DFT results

## CaSn2Se5 in Cmcm
r2SCAN+rVV10 results
magnetic moment: 0.0 μB per atom